Simulation summary

BN (F-43m), C on B's site next to Mg on B's site, charge +1, spin 1/2, about Cs symmetry
functional: DD-PBE0 on HSE06 geometries
net unpaired spin on all boron atoms combined: -0.01 electrons
net unpaired spin on all carbon atoms combined: 0.00 electrons
net unpaired spin on all magnesium atoms combined: 0.03 electrons
net unpaired spin on all nitrogen atoms combined: 0.98 electrons